formula & symmetry & case & theory & result \\
\hline
In₂Sc₂S & No. 166 & - & DFT-r2SCAN & frequency of the lowest Γ-point optical mode (negative values denote imaginary frequencies) 51.06 cm-1 \\
CuCdAu₂Sc₂ & No. 139 & - & DFT-PBEsol & frequency of the lowest Γ-point optical mode (negative values denote imaginary frequencies) 35.10 cm-1 \\
Be₂Cd₂S₃Se & No. 160 & [11̄00] axis strained uniaxially by -1% & DFT-PBEsol & frequency of the lowest Γ-point optical mode (negative values denote imaginary frequencies) 32.60 cm-1; average high-frequency dielectric constant 6.161; n_avg (long-wavelength limit, mean over directions) 2.482 \\
Lu3Al & Pm-3m & - & PET-OMAD-S (machine-learned potential) & frequency of the lowest Γ-point optical mode (negative values denote imaginary frequencies) 84.64 cm-1 \\
Au₄Si & No. 121 & [110] axis strained uniaxially by -1.5% & PET-OMat-S (machine-learned potential) & frequency of the lowest Γ-point optical mode (negative values denote imaginary frequencies) 27.14 cm-1 \\
distrontium cuprate & No. 71 & uniaxial [001] strain of +2%, laterally clamped & PET-MAD-S 1.6 (machine-learned potential) & frequency of the lowest Γ-point optical mode (negative values denote imaginary frequencies) 116.8 cm-1 \\
NiAs-type CuSn & No. 194 & -1% (0001) biaxial strain & DFT-PBEsol & frequency of the lowest Γ-point optical mode (negative values denote imaginary frequencies) 119.1 cm-1 \\
Cu₈Ru & No. 139 & at p = 6 GPa & DFT-PBEsol & frequency of the lowest Γ-point optical mode (negative values denote imaginary frequencies) 151.6 cm-1 \\